| Crystal | Case | Method | Remark | Areal density of H(film)–O(electrode) contacts [per nm²] | Minimum d(H–O) across the interface (film H, electrode O) [Å] | Mean contact distance d(H_film–O_electrode) [Å] | Area-normalized count of contacts between O in the film and O in the electrode [per nm²] | Minimum separation between O atoms of the film and O atoms of the electrode [Å] | ⟨d⟩ of O(film)–O(electrode) contacts [Å] |
|---|---|---|---|---|---|---|---|---|---|
| a shorted capacitor of polar (Pca21) Hf0.5Zr0.5O2 (001) between O-ended IrO2(100) electrodes | 8 cation planes thick, ordered alloy, rutile IrO2 strained to fit the film, abrupt single-domain model, polarization counted from cubic fluorite, with 1/2 O added and 1/2 H added for each outermost cation at its top interface, polarized away from the top interface, at the interface that the polarization points away from | r2SCAN+rVV10 | not checked against measurements; the film reconstructed here | 1.3 | 0.98 | 0.98 | 2.5 | 1.43 | 1.46 |